Within r2SCAN meta-GGA, the (101) face of C11b PdTi<sub>2</sub> (8.8 Å thick) is found to have a γ<sub>surf</sub> of 2.2 J m⁻².

The (001) face of powellite (MoCaO<sub>4</sub>) (11.3 Å thick) was studied in revTPSS (remark: doubtful: it includes the strain energy of another functional's geometry), where its γ<sub>surf</sub> equals 0.4 J m⁻².

Within r2SCAN meta-GGA, the (001) face of Ag<sub>3</sub>Pt<sub>2</sub> (space group #84) (8.0 Å thick) is found to have a γ<sub>surf</sub> of 1.4 J m⁻².

Within DFT (PBEsol), the (110) face of Mo<sub>2</sub>V<sub>9</sub> (space group #12) (4.0 Å thick) is found to have a γ<sub>surf</sub> of 3.0 J m⁻².

Within DFT-LDA, the (10-10) face of PdMgF<sub>6</sub> (space group #148) (7.2 Å thick) (remark: doubtful: it includes the strain energy of another functional's geometry) is found to have a γ<sub>surf</sub> of 1.4 J m⁻².

The (100) face of AgBa<sub>2</sub>SbO<sub>6</sub> (space group #87) (11.2 Å thick) was studied in HSE03 (remark: doubtful: it includes the strain energy of another functional's geometry), where its γ<sub>surf</sub> equals 0.9 J m⁻².

Within r2SCAN meta-GGA, the (10-11) face of Ba<sub>2</sub>SH<sub>2</sub> (space group #164) (10.2 Å thick) is found to have a γ<sub>surf</sub> of 0.7 J m⁻².

The (100) surface of KNa2P (space group Pmmn) (4.9 Å film) was studied in DFT (PBEsol), where its γ<sub>surf</sub> equals 0.4 J m⁻².